crystal; symmetry; case; theory; remark; top zone-centre optical mode [cm^-1]; measured
IrCo3Si4; R3; +2% uniaxial strain along [0001]; r2SCAN meta-GGA; without LO-TO splitting; 422; -
GaS (gallium sulfide); -; two-dimensional crystal, biaxial strain ε_∥ = +2.4%; RPBE; without LO-TO splitting; 332; -
diamond (C); -; +1% (110) biaxial strain; PET-OMat-S+D3(BJ) (machine-learned potential); without LO-TO splitting; 1256; unstrained C (diamond, Fd-3m): highest zone-centre phonon = 1331 cm⁻¹ (Raman)
Zr2TiSiO8; #35; -; DFT (PBEsol); without LO-TO splitting; 812; -